First-principles data

Formula  System  Functional  Remark  ΔΔE_ads vs. clean surface (positive = weaker binding) [eV]
Ru(acac)3 adsorbed on Al-precovered Ru(0001) (13.2 Al/nm²)  1.59 nm² cell, acac: acetylacetonate  RPBE//rev-vdW-DF2  the same calculation in rev-vdW-DF2 missed its lab check on clean surfaces; the search may have missed a lower arrangement of the layer; it binds differently on the clean surface  -0.73